First-principles data

r2SCAN+rVV10 predicts that BiCdS2Br (space group No. 12) has a total magnetic moment per atom of 0.00 μB/atom.
DFT-r2SCAN gives PdF4 (space group No. 64) a total magnetic moment per atom of 0.05 μB/atom.
DFT-PBE gives Sc2PdTe (space group No. 225) a total magnetic moment per atom of 0.37 μB/atom.
r2SCAN+rVV10 gives Tl3CuBrCl4 (space group No. 15) (remark: the magnetic order is undecided) a total magnetic moment per atom of 0.11 μB/atom.
DFT-PBE gives NiRe2O8 (space group No. 147) a total magnetic moment per atom of 0.18 μB/atom.
DFT-r2SCAN predicts that IrSi3P3 (space group No. 160) has a total magnetic moment per atom of 0.00 μB/atom.
r2SCAN+rVV10 predicts that TlInP2Se6 (space group No. 148) has a total magnetic moment per atom of 0.00 μB/atom.
r2SCAN+rVV10 predicts that OsI3 (space group No. 59) has a total magnetic moment per atom of 0.00 μB/atom.
DFT-PBE predicts that simple hexagonal Ge has a total magnetic moment per atom of 0.00 μB/atom.
r2SCAN+U predicts that Ba8Mn13Pd3O40 (space group No. 10) (remark: the magnetic order is undecided) has a total magnetic moment per atom of 0.33 μB/atom.
r2SCAN+rVV10 predicts that Cs3PdCl (space group No. 161) has a total magnetic moment per atom of 0.00 μB/atom.
DFT-r2SCAN predicts that Cr2TeSeI (space group Pnma) (remark: the magnetic order is undecided) has a total magnetic moment per atom of 1.40 μB/atom.
DFT-r2SCAN gives ε-Ag2V4O11 a total magnetic moment per atom of 0.00 μB/atom.
r2SCAN+rVV10 gives LaAcF6 (space group No. 59) a total magnetic moment per atom of 0.00 μB/atom.
DFT-r2SCAN predicts that TlBiO3 (space group No. 148) has a total magnetic moment per atom of 0.00 μB/atom.
r2SCAN+rVV10 predicts that Y7Te8I5 (space group No. 8) has a total magnetic moment per atom of 0.00 μB/atom.